DFT results

## magnesium nitride (space group #139)
r2SCAN results
magnetic moment: 0.00 μB per atom

## Fe6Ga (space group R-3m)
PBEsol+DMFT at 600 K with a fixed double counting, paramagnetic results
DMFT spectral gap in the paramagnetic state: 0.0 eV
max. local √⟨m_z²⟩ (DMFT): 2.55 μB
largest screened local moment along one axis from paramagnetic DMFT: 2.20 μB

## Al2 As1 Bi1 (space group #122)
r2SCAN+rVV10 results
compression modulus: 60 GPa

## spinel cadmium chromium sulfide (space group #227)
r2SCAN results
enthalpy of formation: -1.01 eV/atom

## Sc6Te2Se (space group C2/m), (100) surface
r2SCAN results
work function φ: 3.69 eV

## ScMn2B2 (space group I4/mmm)
r2SCAN results
calculated band-gap energy: 0.00 eV

## delta-Ni2Al3 (space group P-3m1), (11-20) surface, no spin
r2SCAN results
surface energy: 1.88 J m⁻²

## IST (space group #71)
r2SCAN+rVV10 results
enthalpy of formation: -0.32 eV/atom